Calculations on Rh9 Ti2 V1 (P-3m1, No. 164) with revTPSS (remark: doubtful: it includes the strain energy of another functional's geometry) yield an energy of mixing ΔE<sub>mix</sub> (reference states: TiRh<sub>3</sub> and VRh<sub>3</sub>, both in space group Pm-3m) of -6.894 meV per atom.